First-principles data

## IrRuCo₂Ni₄Al₈ [Fmm2, orthorhombic]
PET-OMat-S (machine-learned potential) results
Hill shear modulus: 53.10 GPa
aggregate Young's modulus Y (VRH): 144.5 GPa
ω_max(Γ) of the simulation cell: 391.9 1/cm
energy of mixing ΔE_mix (reference states: RuCoNi₂Al₄ and IrCoNi₂Al₄, both in space group Pmm2): -3.347 meV/atom
VRH Poisson's ratio: 0.360
longitudinal wave velocity of the polycrystalline aggregate: 5.809 km s⁻¹

## Mg₂Rh₂Zn [P4/mbm, tetragonal]
PET-OMat-S (machine-learned potential) results
Hill shear modulus: 41.99 GPa
aggregate Young's modulus Y (VRH): 110.2 GPa
C11: 160.2 GPa
C12: 101.3 GPa
C13: 67.04 GPa
C33: 116.6 GPa

## Ca₄MgS₅ [Immm, orthorhombic]
SevenNet-0 (machine-learned potential) results
Hill shear modulus: 30.63 GPa
aggregate Young's modulus Y (VRH): 78.89 GPa
VRH Poisson's ratio: 0.288
longitudinal wave velocity of the polycrystalline aggregate: 6.327 km s⁻¹
transverse sound velocity vt of the polycrystalline aggregate: 3.453 km s⁻¹
Debye temperature from elastic wave velocities: 407.3 K

## Li2PbMnCl6 [R-3]
hybrid DFT (HSE06) results
Hill shear modulus: 12.19 GPa
aggregate Young's modulus Y (VRH): 32.02 GPa
C11: 46.19 GPa
C12: 17.32 GPa
C13: 20.38 GPa
C33: 49.78 GPa